DFT results

Na6MoBr12 (sodium molybdenum bromide) in No. 148 by r2SCAN+rVV10 => minimum Mo–Br interatomic distance 2.47 Å, minimum Na–Br interatomic distance 2.78 Å
Ag2CdGeTe4 in No. 82 by r2SCAN+rVV10 shifted to the HSE06 gap => calculated optical absorption onset relative to Eg 0.07 eV, E_onset (direct absorption, α = 10/μm) 1.62 eV, α_dir(589 nm) 28 per μm, ideal solar cell efficiency for a 0.5 μm thick absorber with direct absorption only 25.2 %